{"compound": "potassium lanthanum titanium oxide (KLaTi2O6)", "space_group": "P4/mmm, #123", "system": "-2% isotropic strain within the (001) plane", "method": "LDA", "out-of-plane strain ε_⊥ for the (001) orientation [%]": 1.472}
{"compound": "PrAlSn", "space_group": "I41md", "system": "+1.5% biaxial strain in the (001) plane", "method": "GGA-PBE", "out-of-plane strain ε_⊥ for the (001) orientation [%]": -1.000}